Calculated properties

Compound	Case	Theory	Remark	Result
amorphous Ga-Zn-O with Ga:Zn = 1:1	O atom (bonded to 2 Ga and 1 Zn at 1.81 to 1.95 Å) (the lower in coupling of 2 such), sample 7, generated by quenching, no defect introduced	LAK on r2SCAN geometries	such values missed their lab check; a learned potential made the glass	¹⁷O NMR quadrupolar coupling parameter C_Q 3.96 MHz
amorphous In-Ga-Zn-O (In:Ga:Zn = 1:3:6)	O atom (bonded to 2 Ga and 2 Zn; 3.42 Å from the defect) at interstitial H (charge +1; as a hydroxyl; nearest metals Zn at 2.3 Å, Ga at 2.5 Å, Ga at 2.6 Å, Zn at 2.7 Å and Ga at 3.1 Å)	r²SCAN	such values missed their lab check; a learned potential made the glass	¹⁷O NMR quadrupolar coupling parameter C_Q -2.28 MHz; asymmetry η_Q of the quadrupole coupling tensor 0.39
amorphous In-Ga oxide (In:Ga = 2:1)	O atom (bonded to 2 In and 1 Ga; 2.70 Å from the defect) at interstitial H (charge -1; as H on metal; nearest metals Ga at 1.6 Å, In at 2.3 Å, In at 2.9 Å, In at 3.5 Å and In at 3.6 Å)	LAK on r2SCAN geometries	such values missed their lab check; a learned potential made the glass; usually not the lowest form at this charge; includes a lasting rearrangement of the glass	¹⁷O NMR quadrupolar coupling parameter C_Q 5.30 MHz
amorphous In-Ga-O with In:Ga = 3:1	O atom (bonded to 4 In at 2.16 to 2.28 Å), sample 8, generated by quenching, no defect introduced	r2SCAN with semicore states	such values missed their lab check; a learned potential made the glass	¹⁷O NMR quadrupolar coupling parameter C_Q 3.53 MHz
amorphous Ga-Zn oxide (Ga:Zn = 1:5)	O atom (bonded to 2 Ga and 1 Zn; 3.10 Å from the defect) at interstitial H (charge +1; as a hydroxyl; nearest metals Ga at 2.5 Å, Zn at 2.6 Å, Zn at 2.9 Å, Zn at 2.9 Å and Zn at 3.0 Å)	LAK on r2SCAN geometries	such values missed their lab check; a learned potential made the glass	¹⁷O NMR quadrupolar coupling parameter C_Q 4.39 MHz
amorphous In-Ga-Zn oxide (In:Ga:Zn = 2:1:1)	O atom (bonded to 2 In and 1 Ga; 3.00 Å from the defect) at interstitial H (charge -1; as H on metal; nearest metals In at 1.8 Å, In at 2.7 Å, Zn at 2.8 Å, Zn at 2.9 Å and Zn at 3.5 Å)	HSE06 on r2SCAN geometries	such values missed their lab check; a learned potential made the glass; usually not the lowest form at this charge	¹⁷O NMR quadrupolar coupling parameter C_Q 4.85 MHz
amorphous In-Ga-Zn oxide (In:Ga:Zn = 3:1:1)	O atom (neighbours Ga at 1.90 Å (which has 4 O), In at 2.08 Å (5 O), In at 2.19 Å (6 O); 2.47 Å from the defect) at interstitial H (charge -1; as H on metal; nearest metals Zn at 1.6 Å, Ga at 1.8 Å, In at 3.1 Å, In at 3.3 Å and In at 3.3 Å)	r²SCAN	such values missed their lab check; a learned potential made the glass; usually not the lowest form at this charge	¹⁷O NMR quadrupolar coupling parameter C_Q 4.94 MHz; asymmetry η_Q of the quadrupole coupling tensor 0.51
amorphous In-Ga-Zn oxide (In:Ga:Zn = 1:2:1)	O atom (bonded to 1 In, 2 Ga and 1 Zn; 3.65 Å from the defect) at an O vacancy (charge +2; the missing O was bonded to 1 In and 2 Zn; nearest metals Zn at 2.0 Å, In at 2.0 Å, Zn at 2.1 Å, Ga at 3.5 Å and In at 3.7 Å)	HSE06 on r2SCAN geometries	such values missed their lab check; a learned potential made the glass; includes a lasting rearrangement of the glass	¹⁷O NMR quadrupolar coupling parameter C_Q -2.62 MHz